Simulation summary

Calculations on B1 In1 N3 Y1 (I4mm, no. 107) with DFT (PBE) yield a mass density of 5.273 g/cc, an avg. NN distance rNN of 1.677 angstrom, a unit-cell edge length a of 3.771 angstrom, a c-axis lattice parameter of 11.36 angstrom and an average of the 6 shortest interatomic distances from the B site of 2.260 angstrom.

Calculations on Cd1 O2 Zn1 (P-6m2, no. 187) with DFT (PBE) yield a mass density of 6.188 g/cc, an avg. NN distance rNN of 2.148 angstrom, a unit-cell edge length a of 3.720 angstrom, a c-axis lattice parameter of 4.698 angstrom and an average of the 5 shortest interatomic distances from the Cd site of 2.228 angstrom.

Calculations on Pb3 Se1 Te3 Zn1 (R3m, no. 160) with DFT (PBE) yield a mass density of 5.922 g/cc, an avg. NN distance rNN of 2.886 angstrom, a unit-cell edge length a of 4.466 angstrom, a c-axis lattice parameter of 55.95 angstrom and an average of the 4 shortest interatomic distances from the Pb site of 3.145 angstrom.

Calculations on As1 Ga1 In1 Sb1 (R3m, no. 160) with DFT (PBEsol) yield a mass density of 5.570 g/cc, an avg. NN distance rNN of 2.549 angstrom, a unit-cell edge length a of 4.316 angstrom, a c-axis lattice parameter of 21.13 angstrom and an average of the 4 shortest interatomic distances from the Sb site of 2.689 angstrom.

Calculations on Ir1 Nb1 S1 (Pmn2_1, no. 31) with DFT-LDA yield a mass density of 10.10 g/cc, an avg. NN distance rNN of 2.391 angstrom, a unit-cell edge length a of 3.992 angstrom, a cell length b of 5.125 angstrom, a c-axis lattice parameter of 5.096 angstrom and an average of the 4 shortest interatomic distances from the Nb site of 2.515 angstrom.

Calculations on As1 I1 K4 (I4/mmm, no. 139) with DFT (PBE) yield a mass density of 2.171 g/cc, an avg. NN distance rNN of 3.555 angstrom, a unit-cell edge length a of 7.858 angstrom, a c-axis lattice parameter of 8.875 angstrom and an average of the 8 shortest interatomic distances from the K site of 3.742 angstrom.

Calculations on Pt1 Si2 Ti1 (Pmn2_1, no. 31) with DFT (PBEsol) yield a mass density of 8.783 g/cc, an avg. NN distance rNN of 2.540 angstrom, a unit-cell edge length a of 4.019 angstrom, a cell length b of 5.558 angstrom, a c-axis lattice parameter of 5.063 angstrom and an average of the 7 shortest interatomic distances from the Pt site of 2.541 angstrom.

Calculations on SrPd2Ga2 (I4/mmm) with r2SCAN meta-GGA yield a mass density of 7.236 g/cc, an avg. NN distance rNN of 2.697 angstrom, a unit-cell edge length a of 4.433 angstrom, a c-axis lattice parameter of 10.27 angstrom and an average of the 5 shortest interatomic distances from the Ga site of 2.564 angstrom.

Calculations on In1 Sb1 Se1 Te2 (R3m, no. 160) with PBE+D3(BJ) yield a mass density of 6.524 g/cc, an avg. NN distance rNN of 2.930 angstrom, a unit-cell edge length a of 4.185 angstrom, a c-axis lattice parameter of 28.74 angstrom and an average of the 6 shortest interatomic distances from the In site of 2.913 angstrom.

With DFT (PBE), we obtain for C1 Hf3 N4 V2 (R3m, no. 160) a mass density of 10.84 g/cc, an avg. NN distance rNN of 2.183 angstrom, a unit-cell edge length a of 3.174 angstrom, a c-axis lattice parameter of 37.18 angstrom and an average of the 6 shortest interatomic distances from the V site of 2.154 angstrom.

With DFT (PBE), we obtain for Hf2ZrGeO8 (Pmm2) a mass density of 8.037 g/cc, an avg. NN distance rNN of 2.014 angstrom, a unit-cell edge length a of 3.533 angstrom, a cell length b of 3.548 angstrom, a c-axis lattice parameter of 10.69 angstrom and an average of the 4 shortest interatomic distances from the Ge site of 1.977 angstrom.

With DFT (PBE), we obtain for B2 MnAu a mass density of 12.79 g/cc, an avg. NN distance rNN of 2.770 angstrom, a unit-cell edge length a of 3.198 angstrom and an average of the 8 shortest interatomic distances from the Au site of 2.770 angstrom. Experimentally, it has a = 3.255 Å (β, CsCl type).